Calculated properties

Zr4ON3 (space group Cmmm, orthorhombic)
functional: r2SCAN, with a whole hole
full-core-hole (FCH) N 1s photoabsorption cross section at the lowest-energy peak: 1.589 Mb
photon energy of the first N K-edge NEXAFS peak (FCH): 400.05 eV
position of the first maximum in the first derivative of the full-core-hole N K-edge XAS spectrum: 397.8 eV
N K-edge XAS energy at maximum intensity, E_max (FCH): 400.0 eV

AgIn2PSe2 (space group I-4m2, tetragonal)
functional: r2SCAN+rVV10
BTE-calculated LTC along the a axis at room temperature using r2SCAN: 1.54 W/m-K
r2SCAN lattice thermal conductivity κL in the b direction at room temperature from the phonon Boltzmann equation: 1.54 W/m-K
κph ∥ c (300 K, BTE, r2SCAN): 0.57 W/m-K
cutoff MFP giving half of the total lattice thermal conductivity at room temperature by the BTE with the r2SCAN meta-GGA: 7.1 nm
isotope-pure κph at room temperature, averaged over directions (BTE, r2SCAN): 1.22 W/m-K
four-phonon scattering fraction for heat-carrying modes at room temperature from the Boltzmann transport equation with r2SCAN: 41.0 %

rhombohedral lanthanum aluminate
functional: DFT-HSE06
static k value: 26.2
experiment: static permittivity 23.4 (single crystal, microwave)

LiMgIn (space group P6_3/mmc, hexagonal)
functional: G0W0 from r2SCAN
G0W0 quasiparticle lifetime of electrons 2 eV above the Fermi level: 7.6 fs
G0W0 electron inelastic scattering length at 2 eV: 7.4 nm
G0W0 electron inelastic scattering length at 5 eV: 1.9 nm
G0W0 quasiparticle lifetime of holes 2 eV below the Fermi level: 5.9 fs
inelastic scattering length of holes at 2 eV in the G0W0 approximation: 5.1 nm

cubic zinc sulfide
functional: r2SCAN+rVV10
r2SCAN-BTE phonon thermal conductivity at room temperature, maximised over all directions: 38.64 W/m-K
ΔκL/κL from natural to isotopically pure composition (r2SCAN+vdW, 300 K): 15.1 %

B2 ScRh
functional: DFT-r2SCAN
magnetization M: 0.00 μB per atom

RbInO2 (space group R-3m, rhombohedral)
functional: DFT-r2SCAN
r2SCAN-calculated ε_inf: 3.75

K2NaInSb2 (space group Cmce, orthorhombic)
functional: DFT-r2SCAN
modulus of rigidity (G): 13 GPa
modulus of elasticity: 32 GPa

Y4Pd3Ga16 (space group P4/mmm, tetragonal), (101) facet
functional: DFT-PBEsol
WF: 4.15 eV

Sc2GaP (space group Cmcm, orthorhombic)
functional: DFT-HSE06
theoretical band gap Eg: 0.00 eV

MnGa4O8 (space group C2/m, monoclinic)
functional: harmonic phonons in HSE06 (as a correction to r2SCAN's, with PBEsol+U's Born charges)
average phonon frequency (HSE06): 408 1/cm
E_ZPE from HSE06 phonons: 75.8 meV atom⁻¹
lowest phonon frequency at cell-doubling wavevectors (HSE06, negative if imaginary): 64 1/cm
highest phonon wavenumber from the HSE06 hybrid functional: 826 1/cm
HSE06 rms displacement of Ga along one axis at 0 K: 0.0356 angstrom
HSE06 mean force constant of Ga: 330.2 N/m

zircon-type lutetium orthovanadate (space group I4_1/amd, tetragonal)
functional: G0W0 from r2SCAN (with r2SCAN's spin-orbit coupling added)
theoretical G0W0+SOC direct band gap: 5.15 eV
theoretical energy difference between the lowest direct and fundamental quasiparticle gaps (G₀W₀ including spin–orbit coupling): 0.00 eV